Simulation summary

We ran PET-MAD-S 1.6 (machine-learned potential) on the (111) face of fcc copper (8.3 Å thick film) and found that its surface energy per unit area is 1.6 J/m2. When Cu (Fm-3m) is measured, the mean surface energy is 1.67 J/m².
When the (010) face of monoclinic yttrium orthoniobate (10.9 Å thick film) is calculated with DFT (PBEsol), the surface energy per unit area is 1.3 J/m2.
We ran PW91 on the (001) face of lead(II) selenite (No. 11) (19.2 Å thick film) (remark: doubtful: it includes the strain energy of another functional's geometry) and found that its surface energy per unit area is 0.1 J/m2.
We ran DFT (PBEsol) on the (11$\bar{2}$0) face of Cd1 Se2 Zn1 (No. 156) (6.2 Å thick film) and found that its surface energy per unit area is 0.3 J/m2.